Calculated properties

## SnBa4Ge (C2/c), 119Sn Mössbauer spectroscopy
r²SCAN results
isomer shift at Sn nuclei (CaSnO3 or SnO2 standard): 1.97 mm/s
electric quadrupole splitting at the tin nucleus: -1.23 mm/s
Vzz(Sn): 14.6 ×10²¹ V/m²
quadrupole asymmetry parameter for tin: 0.30

## SnAuPd6 (C2/m), 119Sn Mössbauer spectroscopy
r²SCAN results
isomer shift at Sn nuclei (CaSnO3 or SnO2 standard): 1.42 mm/s
electric quadrupole splitting at the tin nucleus: 0.16 mm/s
Vzz(Sn): -1.69 ×10²¹ V/m²
quadrupole asymmetry parameter for tin: 0.82

## Sn3Pd2CoMg3 (P-62m), 119Sn Mössbauer spectroscopy
r²SCAN results
isomer shift at Sn nuclei (CaSnO3 or SnO2 standard): 1.88 mm/s
electric quadrupole splitting at the tin nucleus: -0.88 mm/s
Vzz(Sn): 10.1 ×10²¹ V/m²
quadrupole asymmetry parameter for tin: 0.53

## Sn2GaY6 (P-62m), 119Sn Mössbauer spectroscopy
r²SCAN results
isomer shift at Sn nuclei (CaSnO3 or SnO2 standard): 1.75 mm/s
electric quadrupole splitting at the tin nucleus: -0.45 mm/s
Vzz(Sn): 5.47 ×10²¹ V/m²
quadrupole asymmetry parameter for tin: 0.00

## Sn2GeS4 (Cm), 119Sn Mössbauer spectroscopy
r2SCAN+rVV10 results
isomer shift at Sn nuclei (CaSnO3 or SnO2 standard): 3.51 mm/s
electric quadrupole splitting at the tin nucleus: -1.09 mm/s
Vzz(Sn): 12.5 ×10²¹ V/m²
quadrupole asymmetry parameter for tin: 0.57

## SnZn2Zr2 (Cmmm), 119Sn Mössbauer spectroscopy
r²SCAN results
isomer shift at Sn nuclei (CaSnO3 or SnO2 standard): 1.61 mm/s
electric quadrupole splitting at the tin nucleus: 1.19 mm/s
Vzz(Sn): 12.5 ×10²¹ V/m²
quadrupole asymmetry parameter for tin: 1

## MgIn5Sn (P4/mmm), 119Sn Mössbauer spectrum
r²SCAN results
isomer shift at Sn nuclei (CaSnO3 or SnO2 standard): 2.66 mm/s
electric quadrupole splitting at the tin nucleus: -0.28 mm/s
Vzz(Sn): 3.32 ×10²¹ V/m²
quadrupole asymmetry parameter for tin: 0.00

## SnNi2Zr2 (P42/mnm), 119Sn Mössbauer spectroscopy
r²SCAN results
isomer shift at Sn nuclei (CaSnO3 or SnO2 standard): 1.53 mm/s
electric quadrupole splitting at the tin nucleus: -0.98 mm/s
Vzz(Sn): 11.8 ×10²¹ V/m²
quadrupole asymmetry parameter for tin: 0.00

## Sn2Ca8Ge (C2/m), 119Sn Mössbauer spectroscopy
r²SCAN results
isomer shift at Sn nuclei (CaSnO3 or SnO2 standard): 1.84 mm/s

## SnLa12Si6 (Im-3), 119Sn Mössbauer spectroscopy
r²SCAN results
isomer shift at Sn nuclei (CaSnO3 or SnO2 standard): 1.78 mm/s
electric quadrupole splitting at the tin nucleus: 0.00 mm/s

## SnCoMgF6 (P312), 119Sn Mössbauer spectroscopy
r²SCAN results
isomer shift at Sn nuclei (CaSnO3 or SnO2 standard): 4.62 mm/s
electric quadrupole splitting at the tin nucleus: 0.17 mm/s
Vzz(Sn): -2.10 ×10²¹ V/m²
quadrupole asymmetry parameter for tin: 0.00

## Sn2RhTi6 (P-62m), 119Sn Mössbauer spectroscopy
r²SCAN results
isomer shift at Sn nuclei (CaSnO3 or SnO2 standard): 1.72 mm/s
electric quadrupole splitting at the tin nucleus: -1.55 mm/s
Vzz(Sn): 18.7 ×10²¹ V/m²
quadrupole asymmetry parameter for tin: 0.00

## RhSn (P63/mmc), 119Sn Mössbauer spectrum
r²SCAN results
isomer shift at Sn nuclei (CaSnO3 or SnO2 standard): 1.81 mm/s
electric quadrupole splitting at the tin nucleus: -0.50 mm/s
Vzz(Sn): 6.01 ×10²¹ V/m²
quadrupole asymmetry parameter for tin: 0.00

## C18H26N2Se2Sn (C2), 119Sn Mössbauer spectroscopy
r2SCAN+rVV10 results
isomer shift at Sn nuclei (CaSnO3 or SnO2 standard): 1.88 mm/s
electric quadrupole splitting at the tin nucleus: 2.87 mm/s
Vzz(Sn): -33.6 ×10²¹ V/m²
quadrupole asymmetry parameter for tin: 0.44

## CaSnIrO6 (P-31c), 119Sn Mössbauer spectrum
r²SCAN results
isomer shift at Sn nuclei (CaSnO3 or SnO2 standard): 0.34 mm/s
electric quadrupole splitting at the tin nucleus: -0.51 mm/s
Vzz(Sn): 6.17 ×10²¹ V/m²
quadrupole asymmetry parameter for tin: 0.04

## SnLa8As5 (I-4), 119Sn Mössbauer spectroscopy
r2SCAN+rVV10 results
isomer shift at Sn nuclei (CaSnO3 or SnO2 standard): 1.91 mm/s
electric quadrupole splitting at the tin nucleus: -0.02 mm/s
Vzz(Sn): 0.25 ×10²¹ V/m²
quadrupole asymmetry parameter for tin: 0.00